DFT results

With DFT (r2SCAN), we obtain for YZrAs4 [P21/m] a magnetic moment per atom of 0.00 Bohr magnetons per atom.
Calculations on AgCrPS5 [C2/m] with r2SCAN+rVV10 yield a magnetic moment per atom of 0.25 Bohr magnetons per atom.